First-principles data

* orthorhombic MnRbSbSe3 (Cmc2_1), 121Sb Mössbauer effect: r²SCAN+rVV10 δ(Sb) relative to InSb -7.45 mm/s, Sb Mössbauer quadrupole coupling constant e²qQ 1.54 mm/s, electric field gradient (EFG) V_zz at antimony nuclei -3.50 ×10²¹ V/m², EFG asymmetry parameter η at the Sb site 0.37
* tetragonal Cl6CuPbTl2 (I4mm): r²SCAN+rVV10 magnetic moment per atom 0.0 Bohr magnetons per atom
* hexagonal AuInSr (P-62m): DFT-r2SCAN CIE 1976 lightness 81, CIELAB red-green coordinate a* 3, b* 7, C* (CIELAB color) 8
* orthorhombic AlCuLa2S5 (Cmc2_1): DFT-r2SCAN bulk modulus 72 GPa
* cubic Mg23RuY6 (Fm-3m): DFT-r2SCAN G-modulus 20.6 GPa, Young's modulus E 53.4 GPa, Poisson ratio 0.29, calculated density 2.71 g/cc, hydrostatic bulk modulus 42.9 GPa, elastic anisotropy (universal index) 2.0
* tetragonal BiInPd2Zr2 (I-42d): DFT-r2SCAN Zr–Pd nearest-neighbor distance 2.73 Å, Pd–In nearest-neighbor distance 2.77 Å, Pd–Bi nearest-neighbor distance 2.79 Å
* monoclinic CGe2La2Ru2 (C2/m): DFT-r2SCAN reflectance trough wavelength 460 nm, dip reflectivity R_dip 42 %
* trigonal CaGa2MgPd2 (P-3m1): DFT-r2SCAN electric field gradient (EFG) V_zz at calcium nuclei -1.13 ×10²¹ V/m², EFG asymmetry parameter η at the Ca site 0.00, Ca quadrupolar coupling constant C_Q (absolute value) 1.11 MHz, highest NQR transition frequency for Ca 0.238 MHz, electric field gradient (EFG) V_zz at magnesium nuclei 1.02 ×10²¹ V/m², EFG asymmetry parameter η at the Mg site 0.00
* monoclinic F6MgNa2Ni (P2_1/c): r²SCAN+U average nickel spin moment with its induced spin polarisation included 2 Bohr magnetons
* monoclinic AlCu4 (P2_1/m): DFT-r2SCAN average Cu Bader charge -0.41 e, average Al Bader charge 1.66 e
* monoclinic FeTe2V (P2_1/c): r²SCAN+rVV10 magnetic moment per atom 0.0 Bohr magnetons per atom
* Ba2AlNpS6 (Fm-3m), 237Np Mössbauer spectrum: DFT-r2SCAN δ(Np) relative to NpAl2 -18 mm/s, Np Mössbauer quadrupole coupling constant e²qQ 0.00 mm/s
* hexagonal B6YZr2 (P6/mmm): DFT-r2SCAN optical absorption per unit volume of a small spherical particle in water between 400 and 700 nm 13 μm²/μm³, optical absorption per unit volume of a small spherical particle in water between 700 and 1350 nm 8.3 μm²/μm³
* tetragonal Br4MgRb2 (I4/mmm): r²SCAN+rVV10 first-order pressure coefficient of the electronic gap 178 meV/GPa, calculated band gap volume deformation potential -3.79 eV, calculated volume deformation potential of the minimum direct band gap -3.76 eV, hydrostatic bulk modulus 21.3 GPa
* tetragonal Mg2SrZn (P4/nmm): DFT-r2SCAN calculated energy gap 0.0 eV
* orthorhombic Al2Ba3F12 (Pnnm): DFT-r2SCAN C44 33.5 GPa, C55 27.6 GPa, C66 27.6 GPa
* monoclinic Co3Cr3Mn2O16 (Cm): r²SCAN+U effective DOS N_v (T = 300 K) 8.7e+19 cm⁻³, energy offset ΔE to the next same-spin valence band 0.22 eV, energy separation between the spin-up and spin-down valence-band maxima 0.62 eV
* AmPO4 (P21/c): DFT-r2SCAN size of the spin moment per americium atom with spin-orbit interaction included 5.36 Bohr magnetons, net spin moment with SOC 5.84 μB per formula unit
* trigonal Ga2Mg2Te5 (P-3m1): r²SCAN+rVV10 Ga quadrupolar coupling constant C_Q (absolute value) 21.4 MHz, highest NQR transition frequency for Ga 10.7 MHz
* K2TiSi3O9·H2O (P212121): r²SCAN + spin-orbit coupling valence-band spin splitting 3 meV, SOC-induced conduction-band spin splitting 0.00 meV
* monoclinic FeTa3 (P2_1/m): DFT-r2SCAN J_s 0.045 T, Fermi-level spin polarization 3 %
* monoclinic CoCuPd3 (C2/m): DFT-r2SCAN minimum Co–Co interatomic distance 2.43 Å, Co–Pd nearest-neighbor distance 2.53 Å, minimum Cu–Cu interatomic distance 2.59 Å, Pd–Cu nearest-neighbor distance 2.60 Å
* rhombohedral PSe3Te4Y8 (R-3m): r²SCAN+rVV10 bulk modulus 75 GPa
* Na2AgCuCl5 (Cmc21): r²SCAN+U Ag 4d contribution to N(E_F) in states per eV per Ag atom 0.61, Cu 3d contribution to N(E_F) in states per eV per Cu atom 1.21, Cl 3p contribution to N(E_F) in states per eV per Cl atom 0.30
* InBr2F (C2/m): r²SCAN+rVV10 electron effective mass along b 0.44 m0, electron mass 2° off the ab-plane normal 0.52 m0, conduction-band effective mass at 2° from the a axis 0.57 m0
* tetragonal Ge2Hf2V (P4/mbm): DFT-r2SCAN electric field gradient (EFG) V_zz at hafnium nuclei 5.22 ×10²¹ V/m², EFG asymmetry parameter η at the Hf site 0.08, Hf quadrupolar coupling constant C_Q (absolute value) 425 MHz, highest NQR transition frequency for Hf 91.1 MHz, electric field gradient (EFG) V_zz at vanadium nuclei -0.71 ×10²¹ V/m², EFG asymmetry parameter η at the V site 0.74
* aluminum phosphate-11 (Ima2): DFT-r2SCAN conduction-band effective mass 0.63 m0
* trigonal Al8SrY3 (P3m1): DFT-r2SCAN enthalpy of formation -0.5 eV atom⁻¹
* Zn4MnS5 (P3m1): DFT-r2SCAN conduction-band effective mass 3.10 m0
* hexagonal Fe3Ti2Zn (P6_3/mmc): DFT-r2SCAN absorptive part of the interband relative permittivity at 0.5 eV 68, absorptive part of the interband relative permittivity at 0.75 eV 50, absorptive part of the interband relative permittivity at 1 eV 38, absorptive part of the interband relative permittivity at 1.25 eV 38, absorptive part of the interband relative permittivity at 1.5 eV 34, absorptive part of the interband relative permittivity at 2 eV 25
* C24H44N2O4 (P-1): r²SCAN + spin-orbit coupling valence-band spin splitting 0.00 meV, valence-band linear Rashba/Dresselhaus spin-splitting coefficient 0.00 eV Å, SOC-induced conduction-band spin splitting 0.00 meV, SOC-induced spin-splitting parameter α (conduction band) 0.00 eV Å
* monoclinic C10H12N2O2 (P2_1): r²SCAN + spin-orbit coupling valence-band spin splitting 0.00 meV, SOC-induced conduction-band spin splitting 0.00 meV